DFT results

crystal & space group & method & remark & result \\
\hline
AsCa3I2MgP & Pm & hybrid DFT (HSE06) & - & mixing enthalpy with respect to P2/m Ca4PAsI2 and P2/m Mg4PAsI2 -20.26 meV per atom; direction-averaged hole mass mh (harmonic mean) 0.585 m_0; VRH shear modulus G 19.04 GPa; polycrystalline Young's modulus (Hill) 47.35 GPa; maximum zone-centre vibrational frequency of the computational cell 301.3 cm-1; ν_VRH 0.243 \\
AsCa2I2Mg2P & P2/m & PET-MAD-S 1.6+D3(BJ) (machine-learned potential) & doubtful: the cell and its end members may not have kept one structure & mixing enthalpy with respect to P2/m Ca4PAsI2 and P2/m Mg4PAsI2 -5.751 meV per atom \\